{"formula": "Sn3Si5GeC3", "sg": "Cm", "xc": "LAK", "remark": "doubtful: it includes the strain energy of another functional's geometry", "alloy formation enthalpy from the R3m parent compounds SnGe2C and SnSi2C [meV per atom]": 21.19}